DFT results

Experimentally, unstrained MgTiO3 (geikielite (hexagonal), R-3) has a refractive index of 2.19 (mean index). Calculations on MgTiO3 (magnesium titanate) in R-3, #148 (lattice parameters set to CdTiO3 values) with DFT (r2SCAN) yield a lowest optical phonon frequency at Γ (imaginary shown as negative) of 145.4 1/cm, a ⟨ε_∞⟩ of 4.296, a polarization-averaged long-wavelength refractive index of 2.073 and a birefringence (n_e − n_o) of -0.267.

Calculations on CuInSn2P4 in I-4 with PET-MAD-S 1.6 (machine-learned potential) yield a lowest optical phonon frequency at Γ (imaginary shown as negative) of 80.89 1/cm.